Simulation summary

formula; space group; case; method; remark; result
TeF4; P212121; +4.5% shear strain between [001] and [010]; GLLB-SC; doubtful; electron band mass 1.46 m_0
ordered Ga0.5Al0.5Bi; R3m, rhombohedral; -; hybrid DFT (HSE06); -; calculated band gap 0.00 eV
GeTa3C3Sn; R3m, rhombohedral; -; DFT-PBE; -; density of electronic states g(E) within roughly 0.2 eV on either side of the Fermi level 0.517 states/eV per atom
PdBrI; R3m, rhombohedral; keeping the NiBrI lattice; DFT-PBE; -; density of electronic states g(E) within roughly 0.4 eV on either side of the Fermi level 1.152 states/eV per atom
CdPTe3; C2/m; +2.4% biaxial strain in the (001) plane; PBE+D3(BJ); -; volume 30.8 Å³/atom
tungsten titanium oxide (WTiO4); Cmmm, orthorhombic; -; revPBE; -; density of states at the Fermi energy 0.644 states/eV per atom
ordered InP0.4As0.6; Imm2, orthorhombic; (010) in-plane biaxial strain of +2%; DFT-PBE; -; volume 29.1 Å³/atom
tin cadmium sulfide (SnCdS2); P4/mmm, tetragonal; -; DFT (LDA); -; formation energy per atom -0.68 eV per atom
SiGe; P3m1; -; DFT-PBE; -; electron band mass 0.28 m_0
CaCu5-type LaCo5; -; +1.6% (11-20) biaxial strain, out-of-plane dimension fixed; DFT-PBEsol; -; "mean NN distance 2.507 angstrom; smallest first-neighbour distance of cobalt 2.432 angstrom; longest Co–neighbour distance in the first coordination sphere 2.505 angstrom"
SrHfSb2S2; P4mm; -; PET-OMat-S (machine-learned potential); -; wavenumber of the lowest-lying optical phonon at the Brillouin zone centre (negative if imaginary) -103.2 cm^-1
copper indium gallium oxide (Cu2InGaO4); P-3m1, trigonal; uniaxial strain ∥ [0001]: +1%; DFT-PBEsol; -; volume 12.3 Å³/atom